Computed values

Task: estimate the r²SCAN result for the (111) face of L12 AgPd3 (9.0 Å thick film).
Answer: work function 5.03 eV

Task: estimate the DFT-LDA result for the (11-20) face of Al6Cu2AgNi in P3m1 (4.1 Å thick film).
Answer: work function 4.45 eV

Q: What does HSE give for the (110) face of BiCa2As in P4/mmm (12.5 Å thick film)?
A: The work function is 3.66 eV.

Task: estimate the WC result for the (110) face of Ni2W in Immm (4.2 Å thick film).
Answer: work function 4.78 eV

In experiments on HfN (Fm-3m), the work function is 3.7 eV.
Task: estimate the HSE result for the (10-10) face of HfN in P6_3/mmc (8.1 Å thick film).
Answer: work function 3.87 eV

Task: estimate the GGA-PBEsol result for the (101) face of Mo5Nb4Ti in P4/mmm (12.5 Å thick film).
Answer: work function 3.90 eV

Q: What does AM05 give for the (311) surface of L12 FePd3 in Pm-3m (5.8 Å film)?
A: The work function is 4.40 eV.

Q: What does optPBE-vdW give for the (100) face of Rh5Ge3 in Pbam (13.5 Å thick film)?
A: The work function is 4.69 eV.

Q: What does GGA-PBEsol give for the (100) face of BiNb5 in Cmmm (6.9 Å thick film)?
A: The work function is 4.50 eV.

Q: What does HSE give for the (010) face of Cu9Ag in C2/m (7.2 Å thick film)?
A: The work function is 4.27 eV.

Task: estimate the vdW-DF2 result for the (100) face of SnRhIrLaP in P4/nmm (8.2 Å thick film).
Answer: work function 4.22 eV

Task: estimate the WC result for the (001) face of AuPt in P4/nmm (8.1 Å thick film).
Answer: work function 5.15 eV